Q: What does r²SCAN give for a Ge dangling bond (backed by two Si and one Ge) with added OH near the interface of SiO2 on relaxed Si0.5Ge0.5(001) (in the Si₀.₅Ge₀.₅, 1.4 Å away from interface 1) (remark: one site in one model; its depth differs with its charge; this method missed its lab check)?
A: The O-H bond distance, charge state 0 is 0.965 Å, the harmonic O-H stretch frequency at charge 0 is 3694 cm-1, the anharmonic O-H stretch LVM frequency, charge state 0 is 3478 cm-1, the harmonic ν(O-D) at q = 0 is 2689 cm-1 and the anharmonic stretch wavenumber of the O-D bond, charge 0 is 2575 cm-1.